intermetallic Rh2Pt7 (space group Fmmm), with the lattice vectors of Co2Pt7; GGA-PBEsol; computed band gap: 0.0 eV
zinc lanthanum bismuth oxide (Zn2LaBiO6) (space group R-3); GW (G0W0 from r2SCAN); computed band gap: 3.7 eV
barium lead titanium oxide (Ba2Pb4TiO8) (space group I4/mmm); HSE06 hybrid DFT; computed band gap: 1.3 eV
Ba4Sr3MgGe4 (space group Pm); GW (G0W0 from r2SCAN); computed band gap: 0.5 eV